1. NaOsO3 (space group Pnma): DFT (PBE) heat of formation -1.25 eV/atom
2. rhombohedral Eu2IrH6Cl (space group R-3m): DFT (PBE) density 6.23 g/cc, E_hull (compound itself excluded from the hull) 29 meV atom⁻¹, cohesion energy 3.43 eV/atom
3. hexagonal TlNi2SbTe2 (space group P6_3/mmc): r2SCAN meta-GGA net magnetic moment μ 0.00 μ_B/atom
4. Ta3Os (space group Pm-3n): PBEsol, Reuss's bound at 300 K BR (300 K, PBEsol) 260 GPa